## OH-terminated α-cristobalite SiO2(101) with 4.9 single Si-OH groups per nm², band of the O-H stretch of weakly hydrogen-bonded OH bonded to Si (the higher in wavenumber of 2 such; one mode per cell) at the reacting site before the step O-Hf(C5H5)2Cl* + H2O → O-Hf(C5H5)2(OH)* + HCl (earlier: HfCp2Cl2 binds at O-H and loses Cl as HCl), lateral cell size 1.6 nm²
DFT (PBEsol) results
remark: such values missed their lab check in r2SCAN+rVV10
harmonic wavenumber: 3591 cm-1